With HSE06 (partly with r2SCAN force constants) + T-matrix and Boltzmann transport, we obtain for interstitial Al in 3C-SiC in F-43m (charge +3, no free-carrier scattering, 1e20 defects/cm³) (remark: the same calculation in r2SCAN missed its lab check on dopants that give free carriers; the defect's scattering is probably a little low) a mean phonon-defect scattering rate (2 THz) of 0.13 ns⁻¹, a mean phonon-defect scattering rate (3 THz) of 0.75 ns⁻¹, a mean phonon-defect scattering rate (4 THz) of 2.8 ns⁻¹, a mean phonon-defect scattering rate (6 THz) of 21 ns⁻¹, a mean phonon-defect scattering rate (8 THz) of 120 ns⁻¹ and a mean phonon-defect scattering rate (12 THz) of 210 ns⁻¹.
With PBEsol (partly with r2SCAN force constants) + T-matrix and Boltzmann transport, we obtain for a nitrogen dopant on an oxygen site (N_O) in monoclinic Ga₂O₃ (O site (CN = 3, 2 tetrahedral Ga neighbors), Q = -1, w/o free-carrier scattering, defect conc. 1E20/cm3) (remark: the same calculation in r2SCAN missed its lab check on dopants that give free carriers; the defect's scattering is probably a little low) a mean phonon-defect scattering rate (1.5 THz) of 0.27 ns⁻¹, a mean phonon-defect scattering rate (2 THz) of 1.5 ns⁻¹, a mean phonon-defect scattering rate (3 THz) of 4.6 ns⁻¹, a mean phonon-defect scattering rate (4 THz) of 20 ns⁻¹ and a mean phonon-defect scattering rate (6 THz) of 27 ns⁻¹.
Calculations on the carbon interstitial (Cᵢ) in sapphire (Al₂O₃) (N_defect = 1e20 cm^-3, charge state +4, free-carrier scattering omitted) with HSE06 (partly with r2SCAN force constants) + T-matrix and Boltzmann transport (remark: the same calculation in r2SCAN missed its lab check on dopants that give free carriers; the defect's scattering is probably a little low) yield a mean phonon-defect scattering rate (2 THz) of 1.5 ns⁻¹, a mean phonon-defect scattering rate (3 THz) of 7.4 ns⁻¹, a mean phonon-defect scattering rate (4 THz) of 28 ns⁻¹, a mean phonon-defect scattering rate (6 THz) of 280 ns⁻¹, a mean phonon-defect scattering rate (8 THz) of 290 ns⁻¹ and a mean phonon-defect scattering rate (12 THz) of 310 ns⁻¹.
Calculations on a germanium dopant on an aluminum site (Ge_Al) in wurtzite AlN (N_defect = 1e20 cm^-3, charge state +1, free-carrier scattering omitted) with HSE06 (partly with r2SCAN force constants) + T-matrix and Boltzmann transport (remark: the same calculation in r2SCAN missed its lab check on dopants that give free carriers; the defect's scattering is probably a little low) yield a mean phonon-defect scattering rate (2 THz) of 0.40 ns⁻¹, a mean phonon-defect scattering rate (3 THz) of 2.5 ns⁻¹, a mean phonon-defect scattering rate (4 THz) of 11 ns⁻¹, a mean phonon-defect scattering rate (6 THz) of 130 ns⁻¹, a mean phonon-defect scattering rate (8 THz) of 64 ns⁻¹ and a mean phonon-defect scattering rate (12 THz) of 48 ns⁻¹.